Calculated properties

Compound  System  Method  Remark  Result
amorphous Ga-Zn oxide (Ga:Zn = 2:1)  Ga atom (bonded to 4 O; 3.51 Å from the defect) at an O vacancy holding one H (charge -1; as H on metal; the missing O was bonded to 3 Ga; nearest metals Ga at 1.5 Å, Ga at 2.0 Å, Zn at 2.7 Å, Ga at 2.8 Å and Zn at 3.4 Å)  DFT-r2SCAN  such values missed their lab check; a learned potential made the glass; metals trap two of the electrons  C_Q(⁷¹Ga) 20.5 MHz; asymmetry η$_Q$ of the quadrupole coupling tensor 0.37
Ga$_2$O$_3$ in the amorphous state  Ga atom (bonded to 6 O at 1.91 to 2.20 Å), quenched sample no. 5, free of defects  LAK on r2SCAN geometries  such values missed their lab check; a learned potential made the glass  C_Q(⁷¹Ga) -17.0 MHz
amorphous mixed oxide of indium, gallium and zinc in the atomic proportions 2:1:2  Ga atom (bonded to 4 O; 3.82 Å from the defect) at interstitial H (charge -1; as a hydroxyl; nearest metals Zn at 2.4 Å, In at 2.5 Å, Zn at 2.7 Å, In at 2.9 Å and In at 3.0 Å)  HSE06 on r2SCAN geometries  such values missed their lab check; a learned potential made the glass; it may ionize in a larger cell; metals trap two of the electrons, and in HSE06 such forms are almost never as stable as charge +1  C_Q(⁷¹Ga) 18.1 MHz
amorphous In-Ga oxide (In:Ga = 1:5)  Ga atom (bonded to 5 O; 3.72 Å from the defect) at interstitial H (charge -1; as a hydroxyl; nearest metals Ga at 2.2 Å, Ga at 2.4 Å, In at 2.7 Å, In at 3.0 Å and Ga at 3.2 Å)  HSE06 on r2SCAN geometries  such values missed their lab check; a learned potential made the glass; metals trap two of the electrons, and in HSE06 such forms are almost never as stable as charge +1; includes a lasting rearrangement of the glass  C_Q(⁷¹Ga) 10.2 MHz
amorphous mixed oxide of indium, gallium and zinc in the atomic proportions 2:3:1  Ga atom (bonded to 4 O; 3.52 Å from the defect) at an O vacancy holding one H (charge +1; as H on metal; the missing O was bonded to 2 In and 2 Ga; nearest metals Ga at 1.9 Å, Ga at 2.4 Å, In at 2.4 Å, In at 2.8 Å and In at 3.4 Å)  LAK on r2SCAN geometries  such values missed their lab check; a learned potential made the glass  C_Q(⁷¹Ga) -30.6 MHz
amorphous oxide of Ga and Zn in the atomic ratio 1:1  Ga atom (bonded to 4 O; 2.92 Å from the defect) at interstitial H (charge +1; as a hydroxyl; nearest metals Zn at 2.3 Å, Ga at 2.6 Å, Ga at 2.6 Å, Zn at 2.6 Å and Zn at 2.7 Å)  DFT-r2SCAN  such values missed their lab check; a learned potential made the glass  C_Q(⁷¹Ga) 10.1 MHz; asymmetry η$_Q$ of the quadrupole coupling tensor 0.75
amorphous oxide of Ga and Zn in the atomic ratio 1:2  Ga atom (bonded to 5 O; to 6 O without the defect; 2.59 Å from the defect) at interstitial H (charge -1; as a hydroxyl; nearest metals Ga at 2.4 Å, Ga at 2.6 Å, Zn at 2.6 Å, Zn at 2.8 Å and Zn at 3.0 Å)  DFT-r2SCAN  such values missed their lab check; a learned potential made the glass; metals trap two of the electrons, and in HSE06 such forms are almost never as stable as charge +1  C_Q(⁷¹Ga) 12.3 MHz; asymmetry η$_Q$ of the quadrupole coupling tensor 0.08
amorphous InGaZnO$_4$ with a low mass density of 5.53 g cm⁻³  Ga atom (bonded to 5 O; 3.34 Å from the defect) at two interstitial H from a split H2 (charge 0; as one H on metal and a hydroxyl; the metals nearest to either H are Zn at 1.7 Å, Zn at 1.7 Å, Zn at 2.3 Å, Ga at 2.4 Å and Ga at 2.6 Å)  HSE06 on r2SCAN geometries  such values missed their lab check; a learned potential made the glass  C_Q(⁷¹Ga) 18.6 MHz